dielectric-dependent range-separated hybrid r2SCAN gives complex of Co_W and a nearby H adatom in unsupported monolayer 2H-WS2 (remark: such values missed their lab check) a transition level ε(+1/0) measured from the VBM of 0.78 eV, a donor ionization energy (+1/0) of 2.14 eV, a CTL (+1/0) w.r.t. vacuum of -5.65 eV, an acceptor ionization energy (0/-1) of 1.85 eV, a transition level ε(0/-1) measured down from the CBM of 1.08 eV and a CTL (0/-1) w.r.t. vacuum of -4.58 eV.